{"formula": "Mg2SiO4", "sg": "P-3m1", "case": "Sc substituting for Mg (site 1 of 2), 1 in 8", "xc": "DD-PBE0", "computed largest spacing between adjacent energy levels near the Fermi level [eV]": 5.848, "computed gap between the highest occupied and lowest unoccupied levels [eV]": 2.199, "net spin magnetization integrated over the cell [μB]": 1, "maximum local spin moment [μB]": 0.730, "experimental value": "undoped Mg2SiO4 (forsterite, Pnma): band gap 8.7 eV (300 K, normal-incidence specular reflectance)"}
{"formula": "cubic Mg6O8Ti", "sg": "#225", "case": "neutral native Ti interstitial, supercell size: 30 atoms", "xc": "r²SCAN+rVV10", "computed largest spacing between adjacent energy levels near the Fermi level [eV]": 3.394, "computed gap between the highest occupied and lowest unoccupied levels [eV]": 0.510}
{"formula": "Te4O9", "sg": "R-3", "case": "Pd substituting for Te (6-fold site), 1 in 8", "xc": "HSE06", "computed largest spacing between adjacent energy levels near the Fermi level [eV]": 2.263, "computed gap between the highest occupied and lowest unoccupied levels [eV]": 0.000, "net spin magnetization integrated over the cell [μB]": 2, "maximum local spin moment [μB]": 0.206}
{"formula": "rhombohedral CdHg2S5Zn2", "sg": "#160", "case": "Al atom occupying a Cd lattice site, on 1 of 4 sublattice sites", "xc": "HSE06", "computed largest spacing between adjacent energy levels near the Fermi level [eV]": 1.065, "computed gap between the highest occupied and lowest unoccupied levels [eV]": 0.000}
{"formula": "orthorhombic FrI4Tl3", "sg": "#65", "case": "In atom occupying a Tl lattice site (site 1 of 2), on 1 of 12 sublattice sites", "xc": "r²SCAN", "computed largest spacing between adjacent energy levels near the Fermi level [eV]": 2.336, "computed gap between the highest occupied and lowest unoccupied levels [eV]": 2.336}
{"formula": "monoclinic Cd3MgTe4", "sg": "#8", "case": "Ga atom occupying a Cd lattice site (site 2 of 3), on 1 of 12 sublattice sites", "xc": "r²SCAN", "remark": "doubtful: the moment doesn't fit the electron count, so bands are partly filled on this k-mesh", "computed largest spacing between adjacent energy levels near the Fermi level [eV]": 0.813, "computed gap between the highest occupied and lowest unoccupied levels [eV]": 0.000}
{"formula": "Ga3As2Sb", "sg": "P31m", "case": "Ge substituting for As (site 2 of 2), 1 in 12", "xc": "HSE06", "computed largest spacing between adjacent energy levels near the Fermi level [eV]": 0.389, "computed gap between the highest occupied and lowest unoccupied levels [eV]": 0.000}
{"formula": "trigonal GeSi11", "sg": "#157", "case": "neutral Ge-on-Si antisite (site 2 of 5), supercell size: 36 atoms", "xc": "SOGGA11-X", "computed largest spacing between adjacent energy levels near the Fermi level [eV]": 2.591, "computed gap between the highest occupied and lowest unoccupied levels [eV]": 2.591}
{"formula": "Rb2LaBiSe4", "sg": "P2/m", "xc": "DD-r²SCANH", "remark": "doubtful: the result may have an error that comes from the set-up or the analysis", "computed largest spacing between adjacent energy levels near the Fermi level [eV]": 2.770, "computed gap between the highest occupied and lowest unoccupied levels [eV]": 2.770}
{"formula": "hexagonal GaO3Y", "sg": "#185", "case": "Cu atom occupying a Ga lattice site, on 1 of 6 sublattice sites", "xc": "DD-r²SCANH", "remark": "doubtful", "computed largest spacing between adjacent energy levels near the Fermi level [eV]": 3.232}
{"formula": "Al5AsSb4", "sg": "Imm2", "case": "neutral Sb vacancy (site 1 of 2), 50-atom cell", "xc": "HISS", "remark": "doubtful", "computed largest spacing between adjacent energy levels near the Fermi level [eV]": 0.561}
{"formula": "MgZnCo4S8", "sg": "F-43m", "case": "neutral S vacancy (next to 3 Co and 1 Mg), 28-atom cell", "xc": "DD-r²SCANH", "computed largest spacing between adjacent energy levels near the Fermi level [eV]": 0.963, "computed gap between the highest occupied and lowest unoccupied levels [eV]": 0.963}